{"compound": "RhSi (rhodium silicide)", "space_group": "Pnma, orthorhombic", "system": "W in solid solution, rich limits from the elemental reference phases or the onset of spontaneous vacancy formation, neglecting secondary compound phases", "method": "optB86b-vdW on r2SCAN geometries", "remark": "not checked against measurements", "equilibrium activation energy for diffusion by the interstitial mechanism, relative to its most stable site (Rh-rich limit) [eV]": 3.54, "equilibrium activation energy for diffusion by the interstitial mechanism, relative to its most stable site (Si-rich limit) [eV]": 4.64}
{"compound": "W", "space_group": "Pm-3n", "system": "dissolved Ir", "method": "RPBE on r2SCAN geometries", "remark": "the same calculation in r2SCAN missed its lab check", "equilibrium activation energy for diffusion by the interstitial mechanism, relative to its most stable site [eV]": 7.51}
{"compound": "Ni3Si", "space_group": "Pm-3m", "system": "dissolved Ir, rich limits set by the pure elements or spontaneous vacancies, ignoring other compounds", "method": "RPBE on r2SCAN geometries", "remark": "not checked against measurements", "equilibrium activation energy for diffusion by the interstitial mechanism, relative to its most stable site (Ni-rich limit) [eV]": 4.17, "equilibrium activation energy for diffusion by the interstitial mechanism, relative to its most stable site (Si-rich limit) [eV]": 4.74}
{"compound": "HfN", "space_group": "Fm-3m", "system": "dissolved Ga, rich limits set by the pure elements or spontaneous vacancies, ignoring other compounds", "method": "optB86b-vdW on r2SCAN geometries", "remark": "not checked against measurements; this route is in doubt", "equilibrium activation energy for diffusion by the interstitial mechanism, relative to its most stable site (Hf-rich limit) [eV]": 8.48, "equilibrium activation energy for diffusion by the interstitial mechanism, relative to its most stable site (N-rich limit) [eV]": 9.52}
{"compound": "NbC", "space_group": "Fm-3m", "system": "dissolved Pd, rich limits set by the pure elements or spontaneous vacancies, ignoring other compounds", "method": "DFT-r2SCAN", "remark": "not checked against measurements; this route is in doubt", "equilibrium activation energy for diffusion by the interstitial mechanism, relative to its most stable site (Nb-rich limit) [eV]": 6.52, "equilibrium activation energy for diffusion by the interstitial mechanism, relative to its most stable site (C-rich limit) [eV]": 6.46}
{"compound": "RuSi (ruthenium monosilicide)", "space_group": "Pm-3m, cubic", "system": "Li in solid solution, rich limits from the elemental reference phases or the onset of spontaneous vacancy formation, neglecting secondary compound phases", "method": "RPBE on r2SCAN geometries", "remark": "not checked against measurements", "equilibrium activation energy for diffusion by the interstitial mechanism, relative to its most stable site (Ru-rich limit) [eV]": 6.31, "equilibrium activation energy for diffusion by the interstitial mechanism, relative to its most stable site (Si-rich limit) [eV]": 5.84}
{"compound": "Hf (hafnium)", "space_group": "P63/mmc, hexagonal", "system": "Ir in solid solution", "method": "RPBE on r2SCAN geometries", "remark": "the same calculation in r2SCAN missed its lab check; this route is in doubt", "equilibrium activation energy for diffusion by the interstitial mechanism, relative to its most stable site [eV]": 1.91}
{"compound": "Ta2N (ditantalum nitride)", "space_group": "P-31m, trigonal", "system": "Na in solid solution, rich limits from the elemental reference phases or the onset of spontaneous vacancy formation, neglecting secondary compound phases", "method": "PBEsol on r2SCAN geometries", "remark": "not checked against measurements", "equilibrium activation energy for diffusion by the interstitial mechanism, relative to its most stable site (Ta-rich limit) [eV]": 6.84, "equilibrium activation energy for diffusion by the interstitial mechanism, relative to its most stable site (N-rich limit) [eV]": 8.42}
{"compound": "NbSi2", "space_group": "P6222", "system": "dissolved Re, rich limits set by the pure elements or spontaneous vacancies, ignoring other compounds", "method": "RPBE on r2SCAN geometries", "remark": "not checked against measurements", "equilibrium activation energy for diffusion by the interstitial mechanism, relative to its most stable site (Nb-rich limit) [eV]": 4.23, "equilibrium activation energy for diffusion by the interstitial mechanism, relative to its most stable site (Si-rich limit) [eV]": 5.81}
{"compound": "MoC", "space_group": "P-6m2", "system": "dissolved Os, rich limits set by the pure elements or spontaneous vacancies, ignoring other compounds", "method": "RPBE on r2SCAN geometries", "remark": "not checked against measurements", "equilibrium activation energy for diffusion by the interstitial mechanism, relative to its most stable site (Mo-rich limit) [eV]": 10.02, "equilibrium activation energy for diffusion by the interstitial mechanism, relative to its most stable site (C-rich limit) [eV]": 10.39}
{"compound": "TaN (tantalum nitride)", "space_group": "P-62m, hexagonal", "system": "W in solid solution, rich limits from the elemental reference phases or the onset of spontaneous vacancy formation, neglecting secondary compound phases", "method": "optB86b-vdW on r2SCAN geometries", "remark": "not checked against measurements; may not be converged with the cell's size; this route is in doubt", "equilibrium activation energy for diffusion by the interstitial mechanism, relative to its most stable site (Ta-rich limit) [eV]": 10.25, "equilibrium activation energy for diffusion by the interstitial mechanism, relative to its most stable site (N-rich limit) [eV]": 12.93}
{"compound": "HfB2 (hafnium diboride)", "space_group": "P6/mmm, hexagonal", "system": "Re in solid solution, rich limits from the elemental reference phases or the onset of spontaneous vacancy formation, neglecting secondary compound phases", "method": "optB86b-vdW on r2SCAN geometries", "remark": "not checked against measurements; may not be converged with the cell's size; this route is in doubt", "equilibrium activation energy for diffusion by the interstitial mechanism, relative to its most stable site (Hf-rich limit) [eV]": 10.68, "equilibrium activation energy for diffusion by the interstitial mechanism, relative to its most stable site (B-rich limit) [eV]": 13.80}
{"compound": "ZrSi2 (zirconium disilicide)", "space_group": "Cmcm, orthorhombic", "system": "Cr in solid solution, rich limits from the elemental reference phases or the onset of spontaneous vacancy formation, neglecting secondary compound phases", "method": "PBEsol on r2SCAN geometries", "remark": "not checked against measurements", "equilibrium activation energy for diffusion by the interstitial mechanism, relative to its most stable site (Zr-rich limit) [eV]": 3.68, "equilibrium activation energy for diffusion by the interstitial mechanism, relative to its most stable site (Si-rich limit) [eV]": 3.68}
{"compound": "Mo2C (dimolybdenum carbide)", "space_group": "Pbcn, orthorhombic", "system": "Os in solid solution, rich limits from the elemental reference phases or the onset of spontaneous vacancy formation, neglecting secondary compound phases", "method": "RPBE on r2SCAN geometries", "remark": "not checked against measurements", "equilibrium activation energy for diffusion by the interstitial mechanism, relative to its most stable site (Mo-rich limit) [eV]": 5.49, "equilibrium activation energy for diffusion by the interstitial mechanism, relative to its most stable site (C-rich limit) [eV]": 5.76}
{"compound": "W2C", "space_group": "P-31m", "system": "dissolved Os, rich limits set by the pure elements or spontaneous vacancies, ignoring other compounds", "method": "RPBE on r2SCAN geometries", "remark": "not checked against measurements", "equilibrium activation energy for diffusion by the interstitial mechanism, relative to its most stable site (W-rich limit) [eV]": 5.43, "equilibrium activation energy for diffusion by the interstitial mechanism, relative to its most stable site (C-rich limit) [eV]": 5.48}
{"compound": "VN (vanadium nitride)", "space_group": "P-6m2, hexagonal", "system": "Sn in solid solution, rich limits from the elemental reference phases or the onset of spontaneous vacancy formation, neglecting secondary compound phases", "method": "PBEsol on r2SCAN geometries", "remark": "not checked against measurements", "equilibrium activation energy for diffusion by the interstitial mechanism, relative to its most stable site (V-rich limit) [eV]": 11.19, "equilibrium activation energy for diffusion by the interstitial mechanism, relative to its most stable site (N-rich limit) [eV]": 13.95}
{"compound": "NiSi2 (nickel disilicide)", "space_group": "Fm-3m, cubic", "system": "Sb in solid solution, rich limits from the elemental reference phases or the onset of spontaneous vacancy formation, neglecting secondary compound phases", "method": "optB86b-vdW on r2SCAN geometries", "remark": "not checked against measurements", "equilibrium activation energy for diffusion by the interstitial mechanism, relative to its most stable site (Ni-rich limit) [eV]": 5.60, "equilibrium activation energy for diffusion by the interstitial mechanism, relative to its most stable site (Si-rich limit) [eV]": 5.11}
{"compound": "V2N (divanadium nitride)", "space_group": "P-31m, trigonal", "system": "Os in solid solution, rich limits from the elemental reference phases or the onset of spontaneous vacancy formation, neglecting secondary compound phases", "method": "PBEsol on r2SCAN geometries", "remark": "not checked against measurements", "equilibrium activation energy for diffusion by the interstitial mechanism, relative to its most stable site (V-rich limit) [eV]": 5.32, "equilibrium activation energy for diffusion by the interstitial mechanism, relative to its most stable site (N-rich limit) [eV]": 7.01}
{"compound": "N5Ta4", "space_group": "I4/m, tetragonal", "system": "Be in solid solution, rich limits from the elemental reference phases or the onset of spontaneous vacancy formation, neglecting secondary compound phases", "method": "optB86b-vdW on r2SCAN geometries", "remark": "not checked against measurements; this route is in doubt", "equilibrium activation energy for diffusion by the interstitial mechanism, relative to its most stable site (Ta-rich limit) [eV]": 4.74, "equilibrium activation energy for diffusion by the interstitial mechanism, relative to its most stable site (N-rich limit) [eV]": 6.39}
{"compound": "MoSi2 (molybdenum disilicide)", "space_group": "I4/mmm, tetragonal", "system": "Mg in solid solution, rich limits from the elemental reference phases or the onset of spontaneous vacancy formation, neglecting secondary compound phases", "method": "optB86b-vdW on r2SCAN geometries", "remark": "not checked against measurements; may not be converged with the cell's size; this route is in doubt", "equilibrium activation energy for diffusion by the interstitial mechanism, relative to its most stable site (Mo-rich limit) [eV]": 6.93, "equilibrium activation energy for diffusion by the interstitial mechanism, relative to its most stable site (Si-rich limit) [eV]": 6.24}